Simulation summary

At the r2SCAN level, SmRuC2 (No. 63) (remark: 4f moments left out; the magnetic order is undecided) shows a largest atomic moment of 0.24 μB, a magnetisation of 0.00 T, a size of the spin polarisation at Fermi level of 0.00 % and a lead of parallel spins over the best other order of 0.0 meV per magnetic atom.
At the r2SCAN+U level, LiVSiO4 (No. 63) shows a largest atomic moment of 1.52 μB, a magnetisation of 0.00 T and a lead of parallel spins over the best other order of -42 meV per magnetic atom.
At the HSE06 level, MnVO4 (No. 63) shows a largest atomic moment of 3.35 μB, a magnetisation of 0.00 T and a lead of parallel spins over the best other order of -46 meV per magnetic atom.
According to r2SCAN, Y2FeCo2 (No. 64) has a largest atomic moment of 2.55 μB, a magnetisation of 0.00 T, a size of the spin polarisation at Fermi level of 0.00 % and a lead of parallel spins over the best other order of -30 meV per magnetic atom.
According to r2SCAN+U, CaV4O10 (No. 25) has a largest atomic moment of 0.69 μB, a magnetisation of 0.00 T and a lead of parallel spins over the best other order of -23 meV per magnetic atom.
At the r2SCAN level, Fe3RhAs8 (No. 10) shows a largest atomic moment of 0.97 μB, a magnetisation of 0.02 T, a size of the spin polarisation at Fermi level of 10 % and a lead of parallel spins over the best other order of -28 meV per magnetic atom.
At the r2SCAN level, Ti2NbSb (P4/mmm) (remark: the magnetic order is undecided) shows a largest atomic moment of 0.10 μB, a magnetisation of 0.04 T, a size of the spin polarisation at Fermi level of 21 % and a lead of parallel spins over the best other order of 1 meV per magnetic atom.
At the r2SCAN+U level, Mg3NiO4 (No. 139) shows a largest atomic moment of 1.66 μB, a magnetisation of 0.00 T and a lead of parallel spins over the best other order of -93 meV per magnetic atom.
At the HSE06 level, MnTi2S6 (No. 164) (remark: the magnetic order is undecided) shows a largest atomic moment of 3.34 μB and a magnetisation of 0.00 T.
According to r2SCAN, Ni15O16 (No. 166) (remark: the magnetic order is undecided) has a largest atomic moment of 1.59 μB, a magnetisation of 0.00 T, a size of the spin polarisation at Fermi level of 100 % and a lead of parallel spins over the best other order of -127 meV per magnetic atom.
According to r2SCAN, Cr2Ru (No. 139) has a largest atomic moment of 2.23 μB, a magnetisation of 0.00 T, a size of the spin polarisation at Fermi level of 0.00 % and a lead of parallel spins over the best other order of -171 meV per magnetic atom.
According to r2SCAN, Sr2ScMoO6 (P21/c) has a largest atomic moment of 0.52 μB, a magnetisation of 0.09 T, a size of the spin polarisation at Fermi level of 100 % and a lead of parallel spins over the best other order of 6 meV per magnetic atom.
According to r2SCAN, Fe6RhSi (No. 123) has a largest atomic moment of 2.81 μB, a magnetisation of 2.05 T, a size of the spin polarisation at Fermi level of 49 % and a lead of parallel spins over the best other order of 71 meV per magnetic atom.
At the r2SCAN level, Fe3CoGa (No. 166) shows a largest atomic moment of 2.94 μB, a magnetisation of 1.82 T, a size of the spin polarisation at Fermi level of 42 % and a lead of parallel spins over the best other order of 88 meV per magnetic atom.
At the r2SCAN+U+rVV10 level, Ca2(O2)3 (C2/m) shows a largest atomic moment of 0.43 μB, a magnetisation of 0.00 T and a lead of parallel spins over the best other order of -7 meV per magnetic atom.
At the r2SCAN level, Y4ZnGa3 (No. 44) shows a largest atomic moment of 0.11 μB, a magnetisation of 0.05 T, a size of the spin polarisation at Fermi level of 34 % and a lead of parallel spins over the best other order of 13 meV per magnetic atom.
According to r2SCAN, Ag4Mn3O8 (No. 155) has a largest atomic moment of 2.51 μB, a magnetisation of 0.60 T and a lead of parallel spins over the best other order of 2 meV per magnetic atom.
According to r2SCAN, Mn2GeS4 (Pnma) has a largest atomic moment of 4.35 μB, a magnetisation of 0.00 T and a lead of parallel spins over the best other order of -64 meV per magnetic atom. Experimentally, it has an ordered moment of 4.7 μB (orthorhombic, for Mn, 4.2 K).
According to r2SCAN, NaBa3O (Amm2) (remark: the magnetic order is undecided) has a largest atomic moment of 0.05 μB, a magnetisation of 0.03 T and a size of the spin polarisation at Fermi level of 10 %.
At the r2SCAN level, CaEuTbNbO6 (No. 2) (remark: 4f moments left out) shows a largest atomic moment of 6.59 μB, a magnetisation of 0.00 T and a lead of parallel spins over the best other order of -3 meV per magnetic atom.
According to r2SCAN+D4, TbBr (No. 166) (remark: 4f moments left out) has a largest atomic moment of 0.13 μB, a magnetisation of 0.00 T and a lead of parallel spins over the best other order of -13 meV per magnetic atom.
According to r2SCAN, C15 ZrV2 (Fd-3m) (remark: the magnetic order is undecided) has a largest atomic moment of 1.18 μB, a magnetisation of 0.00 T, a size of the spin polarisation at Fermi level of 0.00 % and a lead of parallel spins over the best other order of -17 meV per magnetic atom.
At the r2SCAN level, CoPd2F9 (No. 147) shows a largest atomic moment of 2.68 μB, a magnetisation of 0.32 T and a lead of parallel spins over the best other order of 6 meV per magnetic atom.
At the r2SCAN level, Tl2MnSnSe4 (No. 121) shows a largest atomic moment of 4.33 μB, a magnetisation of 0.00 T and a lead of parallel spins over the best other order of -13 meV per magnetic atom.